Computed values

Formula & Symmetry & Case & Functional & Remark & Result \\
\hline
Pt4PdCu7 & P-3m1 & - & HSE12s & - & mean density of states in a window of roughly ±0.4 eV centred on E$_{F}$ 0.281 states/eV per atom; VRH shear modulus G 65.91 GPa; aggregate Young's modulus Y (VRH) 175.3 GPa; elastic stiffness coefficient c$_{11}$ 305.5 GPa; elastic stiffness coefficient c$_{12}$ 111.5 GPa; elastic stiffness coefficient c$_{13}$ 113.1 GPa \\
YZrAs & P4/nmm & P substituting for As (PAs), 1 in 8 & GGA-PBEsol & - & substitutional energy -0.19 eV \\
CaAu2AgZn2 & P-3m1 & (10-10) surface, 7.7 Å film & HSE12s & doubtful & mean density of states in a window of roughly ±0.2 eV centred on E$_{F}$ 0.275 states/eV per atom \\
Zr$_{3}$Ta$_{2}$C$_{5}$ & C2/m & - & GGA-PBEsol & - & formation energy per atom -0.88 eV atom⁻¹ \\
IrPt$_{2}$Ni$_{3}$Al$_{6}$ & P4mm & neutral vacant Ni site (VNi) (next to 8 Al), 48-atom cell & TM & - & mean density of states in a window of roughly ±0.4 eV centred on E$_{F}$ 0.373 states/eV per atom \\
B11 TiAu & P4/nmm & - & r2SCAN-L & - & mean density of states in a window of roughly ±0.4 eV centred on E$_{F}$ 0.586 states/eV per atom \\
W3Mo3Al2 & Pmm2 & - & EAM (force field) & - & V/N 16.6 A^3/atom \\
Sr$_{6}$AgCu & P-31c & - & r2SCAN+SOC & - & mean density of states in a window of roughly ±0.4 eV centred on E$_{F}$ 0.892 states/eV per atom \\
YNi2B2C & I4/mmm & - & r2SCAN meta-GGA & - & mean density of states in a window of roughly ±0.2 eV centred on E$_{F}$ 0.483 states/eV per atom \\
In$_{2}$Al$_{3}$P$_{3}$As$_{2}$ & Imm2 & (1 0 0)-oriented surface, 8.1 Å film & r2SCAN meta-GGA & - & EA 4.05 eV \\
Ni6In2N & Fm-3m & neutral N vacancy, 36-atom cell & r2SCAN+rVV10 & doubtful: the average over energy may be far from the value at the Fermi level itself, and can even change the other way & mean density of states in a window of roughly ±0.4 eV centred on E$_{F}$ 0.587 states/eV per atom \\
Ta$_{3}$Mo & P4/nmm & - & HISS & - & mean density of states in a window of roughly ±0.4 eV centred on E$_{F}$ 0.893 states/eV per atom \\
Ru$_{2}$IrO$_{6}$ & P-3m1 & (10-10)-oriented surface, 11.9 Å film & r2SCAN meta-GGA & - & mean density of states in a window of roughly ±0.2 eV centred on E$_{F}$ 0.365 states/eV per atom \\
RuWO5 & Pmma & - & HSE06 hybrid DFT & doubtful: it includes the strain energy of another functional's geometry & formation energy per atom -1.47 eV atom⁻¹ \\
CrCoP & Pnma & Te substituting for P (TeP), 1 in 8 & AM05 & doubtful: it includes the strain energy of another functional's geometry & substitutional energy 3.59 eV \\
alpha-molybdenum trioxide & - & Ag substituting for Mo (AgMo), 12.5% Ag & r2SCAN+rVV10 & - & net magnetic moment of the simulation cell (spin only) 3 Bohr magnetons; largest atomic spin magnetic moment 0.937 Bohr magnetons \\
Mg$_{2}$PbS$_{3}$ & P-3m1 & - & PBEsol+D3(BJ) & doubtful: it includes the strain energy of another functional's geometry & formation energy per atom -1.25 eV atom⁻¹ \\
In$_{2}$Al$_{4}$AsSb$_{5}$ & P1 & Zn substituting for In (ZnIn) (next to 1 As and 3 Sb), 1 in 4 & GGA-PBEsol & doubtful & substitutional energy 0.34 eV \\
Ca$_{2}$Cu$_{4}$ZnGe$_{3}$ & P-4m2 & neutral vacant Cu site (VCu) (site 2 of 3), 30-atom cell & GGA-PBEsol & - & mean density of states in a window of roughly ±0.4 eV centred on E$_{F}$ 0.421 states/eV per atom \\
TaNbW6 & Cmmm & neutral Ta-on-Nb antisite, 32-atom cell, from the pure elements & GGA-PBEsol & - & formation energy -0.11 eV \\
TaIrCoAl & P4mm & neutral Al-on-Ta antisite (AlTa), 32-atom cell & r2SCAN meta-GGA & - & mean density of states in a window of roughly ±0.4 eV centred on E$_{F}$ 0.586 states/eV per atom \\
MgPb$_{3}$S$_{3}$Se & Cm & (0 1 0)-oriented surface, 4.1 Å film & HSE06 hybrid DFT & - & surface energy per unit area 0.17 J/m² \\
BiIn$_{2}$SbTe$_{6}$ & Cm & - & HSE06+D3(BJ) & - & calculated maximum gap around the Fermi energy 0.402 eV; calculated E$_{LUMO}$ − E$_{HOMO}$ 0.402 eV \\
RuAgO$_{3}$ & Pmmm & - & DFT-LDA & - & mean density of states in a window of roughly ±0.4 eV centred on E$_{F}$ 0.622 states/eV per atom \\
Y$_{6}$TaNbO$_{14}$ & C2 & - & MACE-MPA-0+D3(BJ) (machine-learned potential) & - & V/N 13.5 A^3/atom \\
Sr$_{2}$CaMg$_{3}$ & P4/mmm & (1 1 0)-oriented surface, 5.7 Å film & HSEsol & - & calculated energy gap 0.00 eV \\
ferroelectric orthorhombic zirconia & - & Y substituting for Zr (YZr), 1 in 8 & r2SCAN+rVV10 & - & net magnetic moment of the simulation cell (spin only) 1 Bohr magnetons; largest atomic spin magnetic moment 0.413 Bohr magnetons \\
Sc4AgZn & P4/mmm & (110) surface, 9.2 Å film & r2SCAN+SOC & - & work function φ 3.24 eV \\
Mg6GeO8 & Fm-3m & - & GGA-PBEsol & - & formation energy per atom -2.65 eV atom⁻¹ \\
Na$_{4}$AgI$_{5}$ & R-3m & (11-20)-oriented surface, 6.7 Å film & HSE12 & - & VBM depth below vacuum 5.89 eV \\
Fe$_{6}$Ga$_{2}$N & P4/mmm & S substituting for N (SN), 1 in 4 & GGA-PBEsol & - & substitutional energy 2.22 eV \\
Ca$_{2}$IrO$_{4}$ & Cmmm & - & vdW-DF-cx & - & mean density of states in a window of roughly ±0.4 eV centred on E$_{F}$ 0.429 states/eV per atom \\